DFT results

[LAK on r2SCAN geometries] InGaZnO₄ with an amorphous structure, O atom (bonded to 1 In, 1 Ga and 1 Zn; 2.52 Å from the defect) at interstitial H (charge +1; as a hydroxyl; nearest metals Zn at 2.3 Å, Zn at 2.3 Å, Zn at 2.5 Å, In at 2.6 Å and Ga at 2.9 Å) (remark: such values missed their lab check; a learned potential made the glass): quadrupole coupling C_Q of ¹⁷O = 5.07 MHz